Simulation summary

Calculations on a Ge vacancy near the GeO₂/Ge(001) interface (3.5 Å deep on the Ge side of interface 1, 4 Ge bonds at the site) with DFT-HSE06 (remark: one site in one model; one charge is only metastable; a nearby site is lower; a lower state of another sort isn't counted; not converged with the cell's size; this method missed its lab check) yield a transition level above valence band of Ge (+1/0) of -0.37 eV, a transition level below conduction band of Ge (+1/0) of 1.04 eV, a transition level above valence band of amorphous GeO2 (+1/0) of 3.17 eV, a transition level below conduction band of amorphous GeO2 (+1/0) of 2.02 eV, a transition level above valence band of Ge (0/-1) of -0.06 eV and a transition level below conduction band of Ge (0/-1) of 0.73 eV.